With PET-OMat-S (machine-learned potential), we obtain for the (010) surface of Nb2AsP in Imm2 (3.4 Å film) a surface energy σ of 1.81 J/m^2.
With r2SCAN, we obtain for Ba2YScSe5 in Cmc21 an electron effective mass m* of 0.50 m0.
Calculations on ZrGe$_2$Si$_3$N$_8$ in No. 12 with PBE yield an electron effective mass m* of 0.36 m0.
With PBE, we obtain for PtNiGe in No. 119 an a of 3.869 Å, a c-axis length of 6.206 Å, a crystallographic density D$_x$ of 11.67 g/cm³, a ⟨d$_{NN}$⟩ of 2.480 Å and a minimum nearest-neighbour distance of 2.480 Å.